First-principles data

Q: What does DFT (r2SCAN) give for Na3LiH4Se4 (P1)?
A: The formation enthalpy is -0.7 eV per atom.

Task: estimate the SevenNet-0+D3(BJ) (machine-learned potential) result for triclinic ordered WSe1.25S0.25Te0.5 (P1).
Answer: formation enthalpy -0.6 eV per atom

Task: estimate the SCAN result for tetragonal Al2BIr2La (P4/mmm) (remark: doubtful: it includes the strain energy of another functional's geometry).
Answer: formation enthalpy -0.8 eV per atom

Task: estimate the DFT (r2SCAN) result for Sn3PbSi2 (Imm2).
Answer: formation enthalpy 0.2 eV per atom

Task: estimate the DFT (LDA) result for Hf3Au (Pm-3n) (remark: doubtful: it includes the strain energy of another functional's geometry).
Answer: formation enthalpy -0.3 eV per atom

Q: What does vdW-DF2 give for rhombohedral Pt3Se8 (R-3)?
A: The formation enthalpy is -0.1 eV per atom.

Q: What does PET-OMat-S (machine-learned potential) give for rhombohedral Al3As4Ga2N (R3m)?
A: The formation enthalpy is -0.4 eV per atom.

Task: estimate the DFT-PBEsol result for orthorhombic ordered Cd0.6Mg0.4Te (Imm2).
Answer: formation enthalpy -0.6 eV per atom

Q: What does hybrid DFT (HSE06) give for tetragonal AlScZr2 (I-4m2)?
A: The formation enthalpy is -0.2 eV per atom.

Task: estimate the DFT (r2SCAN) result for trigonal ordered Cd0.125Hg0.125Zn0.75Se (P3m1).
Answer: formation enthalpy -0.7 eV per atom

Task: estimate the r2SCAN+SOC result for trigonal HfN6Ti2Zr3 (P-3m1).
Answer: formation enthalpy -1.9 eV per atom

Q: What does DFT-PBEsol give for cubic Co3InN (Pm-3m)?
A: The formation enthalpy is -0.1 eV per atom.

Task: estimate the DFT-PBEsol result for tetragonal MgPd2Sc3 (P4/mmm).
Answer: formation enthalpy -0.6 eV per atom

Q: What does DFT (r2SCAN) give for W3Ru (Immm)?
A: The formation enthalpy is 0.2 eV per atom.

Q: What does hybrid DFT (HSE06) give for tetragonal CaHfPt2Sn (I-4m2)?
A: The formation enthalpy is -0.9 eV per atom.

Task: estimate the r2SCAN+D3(BJ) result for K2Ba2AsP (P-4m2).
Answer: formation enthalpy -0.9 eV per atom